Q: What does GGA-PBEsol give for GaSc₃O (Pmmm, no. 47)?
A: The lowest optical phonon frequency at Γ (imaginary shown as negative) is 107.1 1/cm.

Task: estimate the r²SCAN result for NiPt₂Nb (I4/mmm, no. 139).
Answer: lowest optical phonon frequency at Γ (imaginary shown as negative) 117.2 1/cm

Q: What does PET-OMat-S (machine-learned potential) give for Mn₅WHf₄ (P4/mmm, no. 123)?
A: The lowest optical phonon frequency at Γ (imaginary shown as negative) is 42.56 1/cm.

Task: estimate the PET-OMat-S (machine-learned potential) result for Zn₄Ir₃ (R-3m, no. 166).
Answer: lowest optical phonon frequency at Γ (imaginary shown as negative) 67.94 1/cm

Task: estimate the GGA-PBEsol result for Mg₂SrTe₃ (P-3m1, no. 164).
Answer: lowest optical phonon frequency at Γ (imaginary shown as negative) 52.23 1/cm, onset of the high-absorption region (α ≥ 10/μm) 2.512 eV, reflectance (589 nm) 31.43 %, n at 589 nm 3.546, 589 nm extinction coefficient 0.134 and n at 193 nm 1.327

Task: estimate the r²SCAN result for GaNiFeTi (F-43m, no. 216) (remark: not the ground state).
Answer: lowest optical phonon frequency at Γ (imaginary shown as negative) 206.6 1/cm

Q: What does PET-OMAD-S (machine-learned potential) give for Ca2Ir4ZnGe3 (P-4m2)?
A: The lowest optical phonon frequency at Γ (imaginary shown as negative) is 39.98 1/cm.

Task: estimate the SevenNet-l3i5 (machine-learned potential) result for NiPd₂HfGe₂ (P-4m2, no. 115).
Answer: lowest optical phonon frequency at Γ (imaginary shown as negative) 36.79 1/cm